Simulation summary

Q: What does r2SCAN+U give for AlMoO(PO<sub>4</sub>)<sub>2</sub> [P4/ncc, #130]?
A: The net magnetic moment is 0.00 μB/atom.

Q: What does r²SCAN give for NaNpO2(CO3) [Pmn21]?
A: The net magnetic moment is 0.25 μB/atom.

Task: estimate the r²SCAN result for Gd<sub>3</sub>InO<sub>6</sub> [Cmc2<sub>1</sub>, #36].
Answer: net magnetic moment 0.00 μB/atom

Task: estimate the r²SCAN result for CaCo<sub>2</sub>As<sub>2</sub> [I4/mmm, #139].
Answer: net magnetic moment 0.33 μB/atom

Task: estimate the r2SCAN+U result for MgCrSF5 [P-1].
Answer: net magnetic moment 0.00 μB/atom

Q: What does r²SCAN give for Y<sub>2</sub>RuO<sub>6</sub> [P2<sub>1</sub>/c, #14]?
A: The net magnetic moment is 0.00 μB/atom.

Q: What does r2SCAN+U give for Co3(C2O4)(SeO3)2 [C2/m]?
A: The net magnetic moment is 0.00 μB/atom.

Q: What does r²SCAN give for O3-NaVS2 [R-3m]?
A: The net magnetic moment is 0.50 μB/atom.

Q: What does r²SCAN give for SrBiRhO6 [P-31c]?
A: The net magnetic moment is 0.00 μB/atom.

Task: estimate the r2SCAN+U result for SrNi<sub>4</sub>O<sub>8</sub> [R-3m, #166].
Answer: net magnetic moment 0.00 μB/atom

Task: estimate the r²SCAN result for CuMg<sub>2</sub>O<sub>3</sub> [C2/m, #12].
Answer: net magnetic moment 0.00 μB/atom

Task: estimate the r2SCAN+U result for La<sub>3</sub>MoO<sub>7</sub> [Pmn2<sub>1</sub>, #31].
Answer: net magnetic moment 0.09 μB/atom

Q: What does r2SCAN+U give for Ag<sub>2</sub>FeF<sub>5</sub> [Immm, #71]?
A: The net magnetic moment is 0.00 μB/atom.

Q: What does r2SCAN+U give for Na<sub>2</sub>TiCl<sub>4</sub> [Pbam, #55]?
A: The net magnetic moment is 0.00 μB/atom.

Q: What does r²SCAN give for thiospinel Ni2CoS4 [Fd-3m]?
A: The net magnetic moment is 0.10 μB/atom.

Q: What does r2SCAN+U give for SrFe<sub>2</sub>O<sub>4</sub> [P2<sub>1</sub>/c, #14]?
A: The net magnetic moment is 0.00 μB/atom.

Q: What does r²SCAN give for CeScS<sub>3</sub> [Pnma, #62]?
A: The net magnetic moment is 0.00 μB/atom.

Q: What does r²SCAN give for Ag6RhF12 [R-3]?
A: The net magnetic moment is 0.16 μB/atom.

Q: What does r2SCAN+U give for SrCrF<sub>4</sub> [I4/mcm, #140]?
A: The net magnetic moment is 0.67 μB/atom.

Task: estimate the r²SCAN result for Na<sub>2</sub>Cu(NO<sub>3</sub>)<sub>4</sub> [P2<sub>1</sub>/c, #14].
Answer: net magnetic moment 0.05 μB/atom

Task: estimate the r²SCAN result for BiMnS<sub>2</sub>Br [C2/m, #12].
Answer: net magnetic moment 0.00 μB/atom

Q: What does r2SCAN+U give for LiCo<sub>2</sub>O<sub>4</sub> [C2/c, #15]?
A: The net magnetic moment is 0.00 μB/atom.

Task: estimate the r²SCAN result for the europium tantalum oxide EuTaO4 [C2/c].
Answer: net magnetic moment 1.00 μB/atom

Q: What does r²SCAN give for GdBi<sub>2</sub>O<sub>4</sub>Cl [P4/mmm, #123]?
A: The net magnetic moment is 0.00 μB/atom.